DFT results

Formula & Symmetry & Method & Polycrystalline P-wave velocity VP [km s⁻¹] & Polycrystalline transverse sound velocity [km s⁻¹] & Debye temperature (TD) derived from the elastic tensor [K] \\
\hline
AgIn5Se8 & P-42m & r²SCAN+rVV10, from the elastic constants & 3.14 & 1.66 & 179 \\
orthorhombic potassium thioantimonate & - & r²SCAN+rVV10, from the elastic constants & 3.13 & 1.41 & 148 \\
Lu4Hf3O12 & P-1 & r²SCAN, from the elastic constants & 5.49 & 2.96 & 421 \\
Sr6CdZr(BO3)6 & R-3 & r²SCAN, from the elastic constants & 5.45 & 3.05 & 431 \\
ZrTe4 & P4/mcc & r²SCAN, from the elastic constants & 3.13 & 1.94 & 197 \\
CuAl3As2Se2 & P-4m2 & r²SCAN, from the elastic constants & 5.40 & 2.96 & 346 \\
Tm2CuO4 & P21/c & r²SCAN+U, from the elastic constants & 5.29 & 2.68 & 377 \\
ilmenite-type CuVO3 & R-3 & r²SCAN, from the elastic constants & 6.32 & 2.63 & 388 \\
LiGaS2 & Pna21 & r²SCAN, from the elastic constants & 5.23 & 2.88 & 351 \\
β-magnesium arsenide & P-3m1 & r²SCAN, from the elastic constants & 5.14 & 2.74 & 321 \\
Mg2Ge3O8 & C2/m & r²SCAN, from the elastic constants & 7.13 & 3.64 & 531 \\
Al4CO4 & Cmc21 & r²SCAN, from the elastic constants & 9.26 & 5.16 & 736 \\
calcite-type scandium borate & - & r²SCAN, from the elastic constants & 9.20 & 5.00 & 760 \\
Sr2P2Se6 & P21/c & r²SCAN+rVV10, from the elastic constants & 3.51 & 1.92 & 210 \\